DFT results

formula	case	functional	remark	ionization potential [eV]
Al4 S1 Se2 Te1	two-dimensional structure	r2SCAN meta-GGA	doubtful	5.7